compound & symmetry & theory & polycrystalline longitudinal sound velocity [km s⁻¹] & polycrystalline transverse sound velocity [km s⁻¹] & Debye temperature from elastic constants [K] \\
\hline
InGaAl2Sb4 & Amm2 & DFT (r2SCAN) & 4.311 & 2.456 & 259.4 \\